First-principles data

When Rb2PdI2Br4 (I4/mmm) is calculated with r2SCAN+rVV10 shifted to the HSE06 gap, the direct absorption at 589 nm is 33 per μm. We ran r2SCAN with HSE06 band edges on Sb substituting for W in tungstia (WO3) (No. 14) (at the chemical potential limit most favorable to the defect) and found that its formation energy with Fermi level in mid gap is 1.55 eV. When Ba2PtIrO6 (C2/m) is calculated with r²SCAN, the formation energy is -1.73 eV/atom. We ran r2SCAN+SOC on CrCoNi3 (P21/m) and found that its magnetic anisotropy constant is 0.029 MJ/m³ and its magnetic anisotropy energy is 0.0025 meV per magnetic atom. We ran r2SCAN+U on CuFe2F8·2H2O (No. 15) and found that its electron effective mass is 18.00 m_e. When Nb3Fe8Pt (No. 156) is calculated with r²SCAN, the field gradient Vzz (Pt) is -0.44 ×10²¹ V/m² and the field gradient's asymmetry (Pt) is 0.00. We ran r²SCAN on KCr3Se3 (No. 176) and found that its mean field temperature is 933 K. We ran r²SCAN on IrPd2Zn5 (No. 139) and found that its field gradient Vzz (Ir) is -9.60 ×10²¹ V/m², its field gradient's asymmetry (Ir) is 0.00, its quadrupole coupling size (Ir) is 189 MHz and its highest NQR line (Ir) is 94.7 MHz.